First-principles data

compound, symmetry, system, theory, remark, result
YPdAs, Pnma, free holes, r2SCAN + spin-orbit coupling, "The undoped crystal's own electrons and holes change the coefficient by 10 μV/K or more up to 10¹⁹ per cm³ at 300 K, up to 10²⁰ at 600 K and up to 10²⁰ at 900 K, and the second set's often at heavier doping and lower temperature too. Those values, of which some even have their sign reversed, hang on the gap, and on giving electrons and holes the same relaxation time. r2SCAN can close a real gap. HSE06 gives these bands a gap of 0.02 eV", Seebeck coefficient at 600 K and a carrier concentration of 1e+18 cm⁻³ -7 μV K⁻¹; Seebeck coefficient at 600 K and a carrier concentration of 1e+19 cm⁻³ 6 μV K⁻¹; Seebeck coefficient at 600 K and a carrier concentration of 1e+20 cm⁻³ 69 μV K⁻¹
RbSb2Se4, P-1, electron carriers, HSE06 + spin-orbit coupling, -, Seebeck coefficient at 600 K and a carrier concentration of 1e+18 cm⁻³ -619 μV K⁻¹; Seebeck coefficient at 600 K and a carrier concentration of 1e+19 cm⁻³ -421 μV K⁻¹; Seebeck coefficient at 600 K and a carrier concentration of 1e+20 cm⁻³ -232 μV K⁻¹; Seebeck coefficient at 600 K and a carrier concentration of 1e+21 cm⁻³ -91 μV K⁻¹
SrAl2H2, P-3m1, electron carriers, HSE06 + spin-orbit coupling, -, Seebeck coefficient at 600 K and a carrier concentration of 1e+18 cm⁻³ -32 μV K⁻¹; Seebeck coefficient at 600 K and a carrier concentration of 1e+19 cm⁻³ -35 μV K⁻¹; Seebeck coefficient at 600 K and a carrier concentration of 1e+20 cm⁻³ -53 μV K⁻¹; Seebeck coefficient at 600 K and a carrier concentration of 1e+21 cm⁻³ -44 μV K⁻¹
Li4NCl, R-3m, electron carriers, r2SCAN + spin-orbit coupling, -, Seebeck coefficient at 600 K and a carrier concentration of 1e+18 cm⁻³ -578 μV K⁻¹; Seebeck coefficient at 600 K and a carrier concentration of 1e+19 cm⁻³ -381 μV K⁻¹; Seebeck coefficient at 600 K and a carrier concentration of 1e+20 cm⁻³ -193 μV K⁻¹; Seebeck coefficient at 600 K and a carrier concentration of 1e+21 cm⁻³ -66 μV K⁻¹
WMo2Te2Se4, P3m1, electron carriers, r2SCAN + spin-orbit coupling, "The undoped crystal's own electrons and holes change the coefficient by 10 μV/K or more up to 10¹⁸ per cm³ at 600 K and up to 10¹⁹ at 900 K, and the second set's often at heavier doping and lower temperature too. Those values hang on the gap, and on giving electrons and holes the same relaxation time. r2SCAN usually makes a gap too narrow. HSE06 gives these bands a gap of 0.69 eV", Seebeck coefficient at 600 K and a carrier concentration of 1e+18 cm⁻³ -390 μV K⁻¹; Seebeck coefficient at 600 K and a carrier concentration of 1e+19 cm⁻³ -374 μV K⁻¹; Seebeck coefficient at 600 K and a carrier concentration of 1e+20 cm⁻³ -188 μV K⁻¹; Seebeck coefficient at 600 K and a carrier concentration of 1e+21 cm⁻³ -88 μV K⁻¹
black P, Cmce, electrons, r2SCAN + spin-orbit coupling, "The undoped crystal's own electrons and holes change the coefficient by 10 μV/K or more up to 10¹⁹ per cm³ at 300 K, up to 10¹⁹ at 600 K and up to 10²⁰ at 900 K, and the second set's often at heavier doping and lower temperature too. Those values hang on the gap, and on giving electrons and holes the same relaxation time. r2SCAN can close a real gap. HSE06 gives these bands a gap of 0.41 eV", Seebeck coefficient at 600 K and a carrier concentration of 1e+18 cm⁻³ -28 μV K⁻¹; Seebeck coefficient at 600 K and a carrier concentration of 1e+19 cm⁻³ -101 μV K⁻¹; Seebeck coefficient at 600 K and a carrier concentration of 1e+20 cm⁻³ -154 μV K⁻¹; Seebeck coefficient at 600 K and a carrier concentration of 1e+21 cm⁻³ -78 μV K⁻¹
KPrO2, R-3m, free holes, r2SCAN + spin-orbit coupling, -, Seebeck coefficient at 600 K and a carrier concentration of 1e+18 cm⁻³ 880 μV K⁻¹; Seebeck coefficient at 600 K and a carrier concentration of 1e+19 cm⁻³ 682 μV K⁻¹; Seebeck coefficient at 600 K and a carrier concentration of 1e+20 cm⁻³ 484 μV K⁻¹; Seebeck coefficient at 600 K and a carrier concentration of 1e+21 cm⁻³ 289 μV K⁻¹
Bi2WO6, Aea2, holes, HSE06 + spin-orbit coupling, -, Seebeck coefficient at 600 K and a carrier concentration of 1e+18 cm⁻³ 798 μV K⁻¹; Seebeck coefficient at 600 K and a carrier concentration of 1e+19 cm⁻³ 600 μV K⁻¹; Seebeck coefficient at 600 K and a carrier concentration of 1e+20 cm⁻³ 402 μV K⁻¹; Seebeck coefficient at 600 K and a carrier concentration of 1e+21 cm⁻³ 204 μV K⁻¹